Q: What does DFT-r2SCAN give for a Ga atom (bonded to 6 O; to 5 O without the defect; 3.51 Å from the defect) at interstitial H (charge -1; as H on metal; nearest metals Ga at 1.6 Å, Zn at 1.7 Å, Ga at 3.1 Å, Ga at 3.1 Å and Ga at 3.1 Å) in underdense amorphous InGaZnO₄ of density 5.53 g/cm³ (remark: not checked against measurements; a learned potential made the glass; usually not the lowest form at this charge; without the cell's charged background, about 0.2 eV higher per unit of positive charge; with the core hole its sign may differ)?
A: The Ga 1s binding energy shift in the initial-state approximation, relative to the Ga mean in the pristine film is 0.04 eV and the initial-state Ga 1s core-level binding energy shift relative to the same atom in the defect-free structure is -0.14 eV.